First-principles data

ZrSnHf2Si2O12 (C2) by PBE0 (remark: doubtful: it includes the strain energy of another functional's geometry) => E<sub>mix</sub> (ref. SnHfSiO<sub>6</sub> and ZrHfSiO<sub>6</sub>, both P2) -0.667 meV/atom